Calculated properties

formula & space group & case & functional & result \\
\hline
Ti5Se4 & I4/m & - & GGA-PBEsol & electronic DOS in a window of about ±0.4 eV centered on the Fermi energy 0.742 states/eV per atom \\
LaYGaAl & #216 & point defect Ge_Al, 1/16 substitution & r2SCAN+SOC & electronic DOS in a window of about ±0.4 eV centered on the Fermi energy 0.430 states/eV per atom \\
MnCoFe3Ni3 & #107 & - & HSE & electronic DOS in a window of about ±0.4 eV centered on the Fermi energy 0.290 states/eV per atom; spin polarization near E_F -27.17 %; max. atomic spin moment m_s 3.890 Bohr magnetons \\
La5GeSe4 & #87 & - & HISS & electronic DOS in a window of about ±0.4 eV centered on the Fermi energy 0.382 states/eV per atom \\